Within HSE, Mg6TiO8 (Fm-3m) is found to have an electronic dielectric constant of 3.21, a refractive index of 1.79, an optical birefringence of 0.000, a sub-bandgap reflectance of 0.080 and an optical polarizability of 15.1 Å³ per formula unit.
Within r²SCAN, RbPt2S3 (R-3m) is found to have an electronic dielectric constant of 7.27, an ε_ionic of 2.82, a refractive index of 2.70, an optical birefringence of 1.114, a sub-bandgap reflectance of 0.211 and an optical polarizability of 23.7 Å³ per formula unit.
Within r²SCAN+U and HSE06, CaNi(SeO4)2 (R-3) (remark: has imaginary modes) is found to have an electronic dielectric constant of 3.22, a refractive index of 1.79, an optical birefringence of 0.049, a sub-bandgap reflectance of 0.081, an optical polarizability of 14.7 Å³ per formula unit and an ωLO,max of 922 cm^-1.
beta-Mn2V2O7 (C2/m) was studied in PBEsol+U, where its electronic dielectric constant equals 5.95, its refractive index equals 2.44, its optical birefringence equals 0.127, its sub-bandgap reflectance equals 0.175, its optical polarizability equals 20.8 Å³ per formula unit and its ωLO,max equals 954 cm^-1.
MgZrIrIn (F-43m) was studied in r²SCAN, where its electronic dielectric constant equals 18.6, its ε_ionic equals 16.9, its refractive index equals 4.31, its optical birefringence equals 0.000, its sub-bandgap reflectance equals 0.389 and its optical polarizability equals 14.6 Å³ per formula unit.
Within HSE, In2GaAlS6 (C2/c) is found to have an electronic dielectric constant of 5.50, a refractive index of 2.35, an optical birefringence of 0.060, a sub-bandgap reflectance of 0.162 and an optical polarizability of 33.1 Å³ per formula unit.
Within r²SCAN and HSE06, copper uranate (P2_1/c) is found to have an electronic dielectric constant of 4.66, an ε_ionic of 8.03, a refractive index of 2.16, an optical birefringence of 0.077, a sub-bandgap reflectance of 0.135 and an optical polarizability of 10.3 Å³ per formula unit.
Ba4Se3S (Pmmm) was studied in r²SCAN and r²SCAN+rVV10, where its electronic dielectric constant equals 4.70, its ε_ionic equals 7.62, its refractive index equals 2.17, its optical birefringence equals 0.001, its sub-bandgap reflectance equals 0.136 and its optical polarizability equals 37.2 Å³ per formula unit.
Within HSE, CaSn(H2PO2)6 (R-3) is found to have an electronic dielectric constant of 2.50, a refractive index of 1.58, an optical birefringence of 0.032, a sub-bandgap reflectance of 0.051 and an optical polarizability of 30.3 Å³ per formula unit.
Within r²SCAN, Rb5SiO4(OH) (C2/m) is found to have an electronic dielectric constant of 2.59, an ε_ionic of 5.72, a refractive index of 1.61, an optical birefringence of 0.011, a sub-bandgap reflectance of 0.055 and an optical polarizability of 18.9 Å³ per formula unit.
Within r²SCAN and PBEsol+U, In3CrS6 (R3) is found to have an electronic dielectric constant of 10.4, an ε_ionic of 9.15, a refractive index of 3.23, an optical birefringence of 0.031, a sub-bandgap reflectance of 0.278 and an optical polarizability of 37.8 Å³ per formula unit.
Within r²SCAN, AgRhS2 (R-3m) is found to have an electronic dielectric constant of 11.9, an ε_ionic of 0.23, a refractive index of 3.45, an optical birefringence of 0.122, a sub-bandgap reflectance of 0.303 and an optical polarizability of 14.5 Å³ per formula unit.
SrV2O2F8 (C2/m) was studied in r²SCAN and r²SCAN+rVV10 (remark: has imaginary modes), where its electronic dielectric constant equals 2.42, its refractive index equals 1.56, its optical birefringence equals 0.030, its sub-bandgap reflectance equals 0.047, its optical polarizability equals 14.2 Å³ per formula unit and its ωLO,max equals 1139 cm^-1.
Within HSE, ZnGe(PO4)2 (C2/m) is found to have an electronic dielectric constant of 2.95, a refractive index of 1.72, an optical birefringence of 0.036, a sub-bandgap reflectance of 0.070 and an optical polarizability of 12.1 Å³ per formula unit.
Lu3Y13O24 (P1) was studied in HSE, where its electronic dielectric constant equals 3.56, its refractive index equals 1.89, its optical birefringence equals 0.001, its sub-bandgap reflectance equals 0.095 and its optical polarizability equals 64.9 Å³ per formula unit.
Mg5MnSb4 (P3m1) was studied in r²SCAN+rVV10 and PBEsol+U, where its electronic dielectric constant equals 14.7, its ε_ionic equals 12.4, its refractive index equals 3.83, its optical birefringence equals 0.261, its sub-bandgap reflectance equals 0.343 and its optical polarizability equals 49.8 Å³ per formula unit.